First-principles data

1. amorphous oxide of Ga and Zn in the atomic ratio 2:1, O atom (bonded to 2 Ga and 1 Zn; 3.17 Å from the defect) at interstitial H (charge +1; as a hydroxyl; nearest metals Zn at 2.2 Å, Zn at 2.4 Å, Zn at 2.5 Å, Ga at 2.7 Å and Zn at 2.9 Å): r2SCAN meta-GGA (remark: such values missed their lab check; a learned potential made the glass) ¹⁷O quadrupolar coupling constant C_Q 5.86 MHz, η (EFG) 0.28
2. amorphous oxide of Ga and Zn in the atomic ratio 1:1, O atom (bonded to 3 Ga; 2.94 Å from the defect) at an O vacancy (charge 0; the missing O was bonded to 2 Ga and 1 Zn; nearest metals Ga at 1.4 Å, Zn at 1.8 Å, Ga at 2.1 Å, Ga at 3.3 Å and Zn at 3.3 Å): HSE06 on r²SCAN geometries (remark: such values missed their lab check; a learned potential made the glass) ¹⁷O quadrupolar coupling constant C_Q 6.07 MHz
3. low-density a-InGaZnO$_4$ (ρ = 4.75 g/cm³), O atom (bonded to 1 In, 1 Ga and 1 Zn; 2.87 Å from the defect) at an O vacancy holding two H (charge 0; as two H on metals; the missing O was bonded to 2 In and 1 Ga; nearest metals Ga at 1.9 Å, In at 2.3 Å, In at 2.3 Å, In at 3.5 Å and Zn at 4.0 Å): r2SCAN meta-GGA (remark: such values missed their lab check; a learned potential made the glass; the sign means little, as η is near 1) ¹⁷O quadrupolar coupling constant C_Q -4.75 MHz, η (EFG) 0.96
4. amorphous oxide with a metal composition of In:Ga:Zn = 1:1:2, O atom (bonded to 1 Ga and 2 Zn; 3.91 Å from the defect) at an O vacancy (charge 0; the missing O was bonded to 1 In, 1 Ga and 2 Zn; nearest metals In at 1.5 Å, Zn at 2.2 Å, Zn at 2.3 Å, Ga at 2.7 Å and Zn at 3.5 Å): LAK on r²SCAN geometries (remark: such values missed their lab check; a learned potential made the glass) ¹⁷O quadrupolar coupling constant C_Q 4.49 MHz
5. amorphous oxide with a metal composition of In:Ga:Zn = 3:1:2, O atom (bonded to 3 In and 1 Zn at 1.94 to 2.24 Å), undefected host, quenched structure no. 6: r2SCAN meta-GGA (remark: such values missed their lab check; a learned potential made the glass) ¹⁷O quadrupolar coupling constant C_Q 1.95 MHz, η (EFG) 0.47
6. amorphous oxide with a metal composition of In:Ga:Zn = 1:1:4, O atom (bonded to 1 In and 3 Zn at 1.94 to 2.22 Å), undefected host, quenched structure no. 1: r²SCAN with semicore states (remark: such values missed their lab check; a learned potential made the glass) ¹⁷O quadrupolar coupling constant C_Q 1.90 MHz
7. amorphous oxide with a metal composition of In:Ga:Zn = 4:1:1, O atom (neighbours In at 2.14 Å (which has 5 O), In at 2.18 Å (5 O), In at 2.22 Å (4 O), In at 2.23 Å (5 O); 2.48 Å from the defect) at an O vacancy (charge 0; the missing O was bonded to 3 In; nearest metals In at 1.5 Å, In at 1.9 Å, In at 2.9 Å, In at 3.5 Å and In at 3.7 Å): r2SCAN meta-GGA (remark: such values missed their lab check; a learned potential made the glass; the structure isn't a minimum in HSE06; the sign means little, as η is near 1) ¹⁷O quadrupolar coupling constant C_Q -0.96 MHz, η (EFG) 0.98
8. amorphous oxide with a metal composition of In:Ga:Zn = 2:1:1, O atom (bonded to 1 In and 2 Ga; 3.68 Å from the defect) at an O vacancy holding one H (charge -1; as H on metal; the missing O was bonded to 1 In, 1 Ga and 2 Zn; nearest metals In at 1.8 Å, Zn at 2.0 Å, Zn at 2.3 Å, Ga at 2.7 Å and Ga at 3.5 Å): LAK on r²SCAN geometries (remark: such values missed their lab check; a learned potential made the glass; it may ionize in a larger cell; metals trap two of the electrons, and in HSE06 such forms are almost never as stable as charge +1) ¹⁷O quadrupolar coupling constant C_Q 3.36 MHz